the transition state of the gas-phase protolysis Ni(CH2CHCH2)Cp + HBr → Ni(CH2CHCH2)Br + CpH, singlet path by ωB97X-D3(BJ) => distance between the Ni and C atoms of the bond being broken 2.12 angstrom, MBO(Ni–C) for the breaking bond 1.74, distance between the H and Br atoms of the bond being broken 1.87 angstrom, MBO(H–Br) for the breaking bond 0.43, length of the forming Ni–Br bond 3.57 angstrom, Mayer bond order of the incipient Ni···Br bond 0.06